Calculated properties

PBEsol run on MnP-type PdSi(010) surface, 3.5 Å thick film finished: work function Φ = 4.66 eV
PW91 run on monoclinic In6Al(100) surface (C2/m, no. 12), 11.7 Å thick film (remark: doubtful: it includes the strain energy of another functional's geometry) finished: surface energy = 0.32 J m⁻²
PBEsol run on orthorhombic Pt2AgCu3(010) surface (Amm2, no. 38), 5.5 Å thick film finished: work function Φ = 4.98 eV
LDA run on orthorhombic SnGeSSe (Pmc2_1, no. 26), free-standing 2D crystal, N = 2 layers finished: CBM effective mass = 0.48 m0
PET-OMAD-S (machine-learned potential) run on Na3SI (Pm-3m) finished: Voigt–Reuss–Hill shear modulus = 11.77 GPa, E_VRH = 29.62 GPa, elastic stiffness c11 = 47.86 GPa, elastic stiffness c12 = 6.68 GPa, elastic stiffness c44 = 7.95 GPa
LDA run on monoclinic Sn3S2Se4 (Cm, no. 8), free-standing 2D crystal, layer count 1 finished: directionally averaged hole effective mass (harmonic mean) = 0.387 m0
LDA run on monoclinic FeCo3(001) surface (C2/c, no. 15), 4.0 Å thick film finished: magnetization M = 1.88 μB per atom
PBE run on CoCuAl2 (Pmn21), (100) surface, 8.2 Å film (remark: doubtful: it includes the strain energy of another functional's geometry) finished: surface energy = 1.20 J m⁻²
PBE run on NiSi2, slab cut parallel to the (111) plane, roughly 12 angstroms thick finished: density of states N(E) averaged over approximately E_F ± 0.2 eV = 0.303 states/eV per atom
PBEsol run on fluorite-type Al2Cu (Fm-3m), neutral Cu vacancy, 48-atom cell, Cu-rich (remark: doubtful: it includes the strain energy of another functional's geometry) finished: ΔE_f = 1.54 eV
r²SCAN+D3(BJ) run on 1T-TiSe2 (P-3m1, no. 164), free-standing 2D crystal, N = 2 layers finished: density of states N(E) averaged over approximately E_F ± 0.2 eV = 0.231 states/eV per atom
PBEsol run on tetragonal KCuMnS2 (I-4m2, no. 119) finished: magnetization M = 1.00 μB per atom
r2SCAN run on orthorhombic Co3Pd(100) surface (Imm2, no. 44), 7.7 Å thick film finished: magnetization M = 1.50 μB per atom
r²SCAN+rVV10 run on KAlF4 (I-4m2), (100) surface, 14.6 Å film finished: electron affinity (EA) = 2.07 eV
MS2 run on Al (Fm-3m) finished: density of states N(E) averaged over approximately E_F ± 0.2 eV = 0.385 states/eV per atom, average Fermi velocity = 15.14 10⁵ m/s
PBE+D3 run on wurtzite InN(11-20) surface, 7.2 Å thick film finished: ionization potential (IP) = 5.38 eV
PBEsol run on hexagonal WSiC2 (P6_3mc, no. 186), neutral point defect v_W, 32-site supercell finished: average nearest-neighbor outward relaxation at the defect site = 0.096 Å, max. displacement of host atoms = 0.108 Å
PW91 run on rhombohedral Si2CGe(11-20) surface (R3m, no. 160), 5.3 Å thick film finished: density of states N(E) averaged over approximately E_F ± 0.2 eV = 0.469 states/eV per atom
r2SCAN run on hexagonal ScTe (P6_3/mmc, no. 194), neutral point defect Sc_i, 32-atom cell, Te-rich growth conditions finished: ΔE_f = 5.11 eV
PBE run on monoclinic ZrO2(001) surface, 5.3 Å thick film (remark: doubtful: the cells may differ in a second way, such as a distortion that only some of them made, so their differences needn't come from the stated change) finished: average nearest-neighbor distance ⟨d_NN⟩ = 1.994 Å, film thickness measured between the outermost atomic centers = 4.507 Å, separation of the closest pair of atoms = 1.979 Å
r2SCAN run on TaWMo (Fmm2), (100) surface, 7.9 Å film finished: work function Φ = 4.05 eV
PBEsol run on orthorhombic ordered In0.5Ga0.5P(100) surface (Pmn2_1, no. 31), 8.0 Å thick film finished: surface energy = 0.62 J m⁻²
LDA run on MnP-type NiSi (Pnma, no. 62), point defect Ag_Ni, site fraction 1/16 finished: density of states N(E) averaged over approximately E_F ± 0.4 eV = 0.311 states/eV per atom
SevenNet-0 (machine-learned potential) run on hexagonal ReRu3(0001) surface (P6_3/mmc, no. 194), 6.4 Å thick film finished: surface energy = 2.65 J m⁻²